- gas-phase ion-pair formation e⁻ + Mg(OH)(OtBu) → Mg(OH)⁻ + OtBu⁺ (rearranged) + e⁻: PBE0-D3(BJ)//ωB97X-D3(BJ) (remark: not checked against measurements) minimum energy thermochemically required for the reaction at 0 K 8.66 eV